DFT results

amorphous oxide with a metal composition of In:Ga:Zn = 4:1:1, nearest metal to an H on metal at an O vacancy holding one H (charge -1; with two electrons trapped on metals) by r2SCAN ΔSCF (remark: not checked against measurements; a learned potential made the glass; most sites may ionize in a larger cell; some sites include a lasting rearrangement of the glass; most sites are probably less stable than at charge +1) → scatter (1σ) of the core-level In 3d binding-energy shift (over 4 sites where that is In) 0.21 eV
amorphous oxide with a metal composition of In:Ga:Zn = 3:1:2, metal atom (of those within 4 Å) whose 1s level changes most at an O vacancy (charge +2) by LAK ΔSCF on r2SCAN geometries (remark: not checked against measurements; a learned potential made the glass; some sites include a lasting rearrangement of the glass) → scatter (1σ) of the core-level In 3d binding-energy shift (over 12 sites where that is In) 0.23 eV, scatter (1σ) of the core-level Zn 2p binding-energy shift (over 9 sites where that is Zn) 0.17 eV